G₀W₀@r²SCAN run on ordered Ge₀.₂₅Si₀.₇₅ [I4̄2d] finished: calculated G0W0 band gap to which the spectrum is shifted = 1.25 eV, calculated E_g (G0W0) = 1.25 eV
G₀W₀@r²SCAN run on Al1 Cd1 S1 Sb1 [Pca2₁], gap: G0W0, wavelength: 589, thickness: 30 finished: calculated G0W0 band gap to which the spectrum is shifted = 2.09 eV, calculated E_g (G0W0) = 2.09 eV
G₀W₀@r²SCAN run on strontium indium oxide [Pnma], gap: G0W0, wavelength: 589, thickness: 500 finished: calculated G0W0 band gap to which the spectrum is shifted = 3.95 eV; vs experiment: band gap 3.6 eV (tunnel structure)